DFT results

At the HSE level, Ca₄CdCuO₆ (C2/m) shows a net magnetization of 0.08 μB per atom. At the r²SCAN level, ZrTaTi₂Ge₂ (P4mm) shows a calculated energy band gap of 0.00 eV. According to GGA-PBEsol, MgScPtAu (F4̄3m) has a c44 of 59.67 GPa, a Hill-averaged Poisson ratio of 0.355, a polycrystalline P-wave velocity of 3.995 km/s, a S-wave velocity of the polycrystalline material of 1.893 km/s and a θD from elastic constants of 245.8 K. According to optPBE-vdW, Ni₂AuIn (P4/mmm) (constrained to the Pd₂AuIn lattice) has a density of states within about 0.2 eV of the Fermi energy of 0.459 states/eV per atom and a maximum atom-resolved spin moment of 0.000 Bohr magnetons.